DFT results

aqueous [MoO2(C4H5O6)(OH)(H2O)] (distorted octahedral, singlet, ligand bound by 1 alcohol OH and 1 carboxyl O, protonated at alcohol O, carboxyl O and coordinated alcohol O; ligand, in any protonation state: L-tartrate) was studied in B3LYP-D4/C-PCM with no outer waters, where its bond length from Mo to the ligand's carboxyl O equals 2.035 Å, its bond length from Mo to the ligand's alcohol OH equals 2.352 Å, its bond length from Mo to oxo equals 1.700 Å, its bond length from Mo to hydroxide equals 1.898 Å and its bond length from Mo to water equals 2.350 Å.